First-principles data

With hybrid DFT (HSE06), we obtain for In on Hf's site near the interface of amorphous HfO2 on amorphous In3GaZn2O8 (2.1 Å into the amorphous HfO2 from interface 2, at a site bonded to 7 O) (remark: one site in one model; shallow levels aren't counted) a stable charge with the Fermi level at the VBM of amorphous In3GaZn2O8 of 1 e and a stable charge with the Fermi level at the CBM of amorphous In3GaZn2O8 of -1 e.